Calculated properties

Al3CaGe (space group No. 8)
functional: DFT (PBEsol)
formation energy: -0.24 eV/atom

CuAg3 (space group No. 139)
functional: hybrid DFT (HSE06)
remark: doubtful: it includes the strain energy of another functional's geometry
formation energy: 0.06 eV/atom

Sn2CdAs2 (space group No. 166)
functional: DFT (LDA)
formation energy: -0.04 eV/atom

Mn2As3P5 (space group No. 1)
functional: vdW-DF-cx
remark: doubtful: it includes the strain energy of another functional's geometry
formation energy: -0.21 eV/atom

Zn2HgMg2S5 (space group No. 160)
functional: DFT (PBEsol)
formation energy: -0.92 eV/atom

AgBaPO4 (space group No. 82)
functional: DFT (r2SCAN)
formation energy: -2.29 eV/atom

Zr4BN3 (space group Pm-3m)
functional: DFT (PBEsol)
formation energy: -1.64 eV/atom

Cu3AlCo6W2 (space group No. 107)
functional: hybrid DFT (HSE06)
remark: doubtful: the cell isn't fully relaxed
formation energy: 0.01 eV/atom

Nowotny–Juza ZnLiAs
functional: MS-PBEl
formation energy: -0.51 eV/atom

PdIr2Cr3Zr6 (space group No. 65)
functional: SevenNet-0 (machine-learned potential)
formation energy: -0.45 eV/atom

CuAl2-type In2Cu (space group No. 140)
functional: TM
formation energy: -0.04 eV/atom

MoNb (space group No. 74)
functional: MACE-MPA-0 (machine-learned potential)
formation energy: -0.11 eV/atom

Ga4In2P3Sb3 (space group No. 156)
functional: hybrid DFT (HSE06)
remark: doubtful: it includes the strain energy of another functional's geometry
formation energy: -0.25 eV/atom

SrBa5S2Se4 (space group No. 12)
functional: SevenNet-l3i5 (machine-learned potential)
formation energy: -2.07 eV/atom

GaAlPN (space group P-4m2)
functional: DFT (r2SCAN)
formation energy: -0.62 eV/atom

In3BiTe4 (space group I4/mmm)
functional: WC
remark: doubtful: it includes the strain energy of another functional's geometry
formation energy: -0.24 eV/atom

Al2PtRu3Ti2 (space group No. 119)
functional: r2SCAN+SOC
formation energy: -0.98 eV/atom

VLi3O4 (space group No. 121)
functional: GAM
formation energy: -2.07 eV/atom

SnTi2O6 (space group No. 46)
functional: MS0
remark: doubtful: it includes the strain energy of another functional's geometry
formation energy: -2.57 eV/atom

SnZrBa2O6 (space group No. 225)
functional: LAK
formation energy: -3.14 eV/atom

Al5Pt4Rh (space group No. 123)
functional: hybrid DFT (HSE06)
remark: doubtful: it includes the strain energy of another functional's geometry
formation energy: -1.14 eV/atom

SnPb3Se4 (space group No. 166)
functional: hybrid DFT (HSE06)
formation energy: -0.55 eV/atom

ZnRbAs (space group No. 187)
functional: DFT (LDA)
formation energy: -0.45 eV/atom

GaV2N (space group No. 166)
functional: DFT (r2SCAN)
formation energy: -0.79 eV/atom

Ca3Te2Se (space group Immm)
functional: DFT (PBEsol)
formation energy: -1.77 eV/atom

Sn2Au2La (space group No. 139)
functional: MACE-MPA-0 (machine-learned potential)
formation energy: -0.56 eV/atom

La2AgSn (space group Fm-3m)
functional: hybrid DFT (HSE06)
remark: doubtful: it includes the strain energy of another functional's geometry
formation energy: -0.63 eV/atom

Hf2Au3Rh (space group P4mm)
functional: DFT (PBEsol)
formation energy: -0.70 eV/atom

Mg2KBO3Br2 (space group No. 155)
functional: hybrid DFT (HSE06)
formation energy: -2.43 eV/atom

hexagonal TiB2
functional: hybrid DFT (HSE06)
remark: doubtful: it includes the strain energy of another functional's geometry
formation energy: -1.16 eV/atom
experimental value: formation enthalpy = -324.1 kJ/mol, or -1.12 eV/atom (hexagonal)

Na3BiS4 (space group I-43m)
functional: hybrid DFT (HSE06)
formation energy: -0.68 eV/atom

Cu3Pd (space group No. 25)
functional: optB88-vdW
formation energy: -0.05 eV/atom